r2SCAN+D3(BJ)-ATM run on MgY2Sn9 (P4/mmm), neutral O interstitial, 24-atom cell, from the pure elements finished: defect formation energy = -2.52 eV
DFT (r2SCAN) run on BaIr2GaSn (P4/nmm), (100) surface, 6.6 Å film finished: average nearest-neighbor distance = 2.704 Å, film thickness t from the outermost nuclear positions = 4.984 Å, minimum nearest-neighbour distance = 2.472 Å
hybrid DFT (HSE06) run on Y₃Pd₂Sn₃ (P31m), cobalt dopant on a palladium site, site fraction 1/6 finished: energy of substitution = 2.39 eV
DFT-LDA run on NiCu₈Ga₆ (R-3) finished: theoretical band gap Eg = 0.00 eV
DFT-LDA run on Ge2Mg2S3Te (Cm) (remark: doubtful: it includes the strain energy of another functional's geometry) finished: E_form = -0.77 eV/atom
DFT-LDA run on Cd6STe5 (P3m1), neutral Cd vacancy (site 1 of 6), 36-atom cell, from the pure elements (remark: doubtful: it includes the strain energy of another functional's geometry) finished: defect formation energy = 2.80 eV
hybrid DFT (HSE06) run on BaCa₂Mg, (110)-oriented slab, ~12 Å thick, indexed on the ordered crystal's axes, outermost Ca replaced by La (remark: doubtful) finished: average DOS within approximately ±0.2 eV of the Fermi level = 0.960 states/eV per atom
DFT (r2SCAN) run on ordered Si₀.₅Sn₀.₅ (Pnnm), (001)-oriented surface, H-capped slab of thickness 10.6 Å finished: valence band maximum below the vacuum level = 4.80 eV
MS-B86bl run on Mg2Pt5Sb (Pbam), neutral Mg vacancy, 32-atom cell, from the pure elements (remark: doubtful: it includes the strain energy of another functional's geometry) finished: defect formation energy = 2.29 eV
hybrid DFT (HSE06) run on CrPd3Cu3 (P63/m) (remark: not the ground state) finished: net spin moment = 0.62 μB per atom
hybrid DFT (HSE06) run on Rb₂LiAlH₆ (Fm-3m), (110)-oriented surface, 11.3 Å thick finished: film thickness t from the outermost nuclear positions = 10.83 Å, minimum nearest-neighbour distance = 1.669 Å
hybrid DFT (HSE06) run on Ta₂Ru₃Rh₃ (Pm) finished: V/N = 14.3 Å³/atom
hybrid DFT (HSE06) run on Ir₂CoNi (I-4m2) finished: theoretical band gap Eg = 0.00 eV
MS-PBEl run on TiFeNiAl (F-43m), neutral vacant aluminum site, vs. pure elements, 32 atoms/cell (remark: doubtful: it includes the strain energy of another functional's geometry) finished: defect formation energy = 4.16 eV
DFT (r2SCAN) run on Ca₂Rh₄Sn₃Sb (C222), bismuth dopant on a tin site (4-fold site), site fraction 1/9 finished: cell length a = 6.379 Å, unit cell dimension b = 6.388 Å, unit-cell parameter c = 10.58 Å, ⟨d⟩ from the doped site to its 4 NNs = 2.685 Å, change in cell volume per atom = 0.943 %
DFT (PBEsol) run on Sr₂Ta₂O₇ (strontium pyrotantalate) (C2/m), chlorine dopant on an oxygen site (3-fold site), site fraction 1/21 finished: total spin moment per cell = 1 μB
DFT (r2SCAN) run on BaPtZn (P6₃/mmc), aluminum dopant on a zinc site, site fraction 1/12 finished: energy of substitution = -0.19 eV
DFT-LDA run on NbMoS₂Se₂ (C2/m), 2D form, 1L (remark: doubtful: it includes the strain energy of another functional's geometry) finished: E_form = -0.90 eV/atom
OFR2 run on Au₂Cu, (001)-oriented slab, approx. thickness 11 Å, Ag instead of the outermost Au finished: vacuum work function = 4.31 eV
DFT (r2SCAN) run on Mg₆Pt₅Ag, (001)-oriented slab, ~14 Å thick ({101} of the parent tetragonal lattice) finished: vacuum work function = 4.23 eV
PET-OMat-S (machine-learned potential) run on Cr₂InCl₆ (P-31m) finished: E_form = -1.19 eV/atom
PET-OMat-S (machine-learned potential) run on KFeAgF₆ (C2), (100)-oriented surface, 8.8 Å thick finished: surface energy = 0.32 J/m^2
N12 run on NdIrP (I41md) finished: average DOS within approximately ±0.2 eV of the Fermi level = 1.086 states/eV per atom, spin polarisation in the vicinity of the Fermi level = 45.42 %, largest local spin magnetic moment μ_spin = 3.069 μB
hybrid DFT (HSE06) run on W₃MoSSe₇ (Pm), neutral vacant selenium site (site 3 of 7), vs. pure elements, 24 atoms/cell (remark: doubtful: it includes the strain energy of another functional's geometry) finished: defect formation energy = 3.15 eV
DFT (r2SCAN) run on MgScNi (Cmcm), (001)-oriented surface, 5.7 Å thick finished: average DOS within approximately ±0.2 eV of the Fermi level = 0.756 states/eV per atom
r2SCAN+SOC run on Ga₅AlSn (P4/mmm), neutral carbon interstitial, vs. pure elements, 28 atoms/cell (remark: doubtful) finished: defect formation energy = 4.91 eV
AM05 run on B20 PtAl (P2₁3), palladium dopant on an aluminum site, site fraction 1/16 finished: average DOS within approximately ±0.4 eV of the Fermi level = 0.331 states/eV per atom
hybrid DFT (HSE06) run on Y5Bi4Te (I4/m), neutral Y-on-Bi antisite, 30-atom cell finished: average DOS within approximately ±0.4 eV of the Fermi level = 0.385 states/eV per atom
HSE03 run on RuNi₄Si₁₀ (C2/m) finished: average DOS within approximately ±0.4 eV of the Fermi level = 0.207 states/eV per atom
MACE-MPA-0 (machine-learned potential) run on Fe₂Sb₂SeS (P-1) finished: polycrystalline shear wave velocity = 3.222 km s⁻¹, ΘD (elastic) = 410.1 K
rVV10 run on MgCuSb (Cmc2₁), neutral lithium interstitial, vs. pure elements, 24 atoms/cell (remark: doubtful: it includes the strain energy of another functional's geometry) finished: defect formation energy = 0.39 eV
DFT (PBEsol) run on Co₂Pt₂Ni₃ (R3m), (11-20)-oriented surface, 6.5 Å thick finished: average DOS within approximately ±0.2 eV of the Fermi level = 1.238 states/eV per atom, spin polarisation in the vicinity of the Fermi level = -62.78 %, largest local spin magnetic moment μ_spin = 2.007 μB